First-principles data

crystal & space group & system & theory & remark & ⟨vF⟩ [×10⁵ m/s] \\
\hline
Mg3Ni2Ga & Fd-3m, no. 227 & r2SCAN structure & LAK & - & 5.56 \\
BaGe3 & P6_3/mmc, no. 194 & r2SCAN structure & DFT-r2SCAN & - & 11.6 \\
Y5Al3C4 & P4/mbm, no. 127 & r2SCAN structure & DFT-r2SCAN & - & 3.27 \\
Hf2Ag & I4/mmm & r2SCAN structure & DFT-HSE06 & - & 6.72 \\
rocksalt NbC & Fm-3m, no. 225 & r2SCAN structure & DFT-r2SCAN & - & 8.58 \\
NaPt3O4 & Pm-3n, no. 223 & r2SCAN structure & LAK & - & 8.32 \\
V2Al5Ge5 & Cmcm, no. 63 & r2SCAN structure, axes a < c < b & DFT-PBEsol & - & 3.98 \\
KNb4O5F & P4/mmm & r2SCAN structure & r2SCAN + spin-orbit coupling & - & 4.71 \\
Heusler LuPd2In & - & r2SCAN structure & DFT-r2SCAN & - & 8.16 \\
Zr5AgPb3 & P6_3/mcm, no. 193 & r2SCAN structure & DFT-r2SCAN & - & 2.85 \\
YAu & Cmcm, no. 63 & r2SCAN structure, axes a < c < b & r2SCAN + spin-orbit coupling & - & 4.30 \\
body-centered tetragonal In & - & r2SCAN structure & DFT-PBEsol & - & 16.1 \\
NaCl-type YTe & - & r2SCAN structure & r2SCAN + spin-orbit coupling & without dispersion, so weakly bound layers or chains may lie too far apart; the lattice has imaginary phonons at 295 K in one or more functionals & 8.34 \\
hcp Ti & - & r2SCAN structure & DFT-PBEsol & the lattice has imaginary phonons at 295 K in one or more functionals & 3.46 \\
YGa6 & P4/nbm, no. 125 & r2SCAN structure & DFT-r2SCAN & - & 10.9 \\
rocksalt ZrP & - & r2SCAN structure & DFT-r2SCAN & - & 8.67 \\